Compound & System & Theory & Remark & Transition level above valence band of 4H-SiC (+2/0) [eV] \\
\hline
interstitial C close to the interfaces between SiO2 and both polar basal faces of 4H-SiC (model 3) & 4.8 Å into the amorphous SiO2 from interface 1, the Si face, (0001), of 4H-SiC against SiO2, bonded to 1 O + 1 Si at charge +2, bonded to 1 O + 2 Si at charge -2 & r²SCAN & one site in one model; includes a wider rearrangement of the stack; the defect moves or rebonds away from this site; its depth differs with its charge; the same calculation in HSE06 missed its lab check & 0.02 \\